{"formula": "CuGePSe", "sg": "#160", "case": "Sb replacing Se (SbSe), 1 in every 13 substituted", "xc": "vdW-DF3-opt2", "density of states within about 0.4 eV of the Fermi level [states/eV per atom]": 0.244}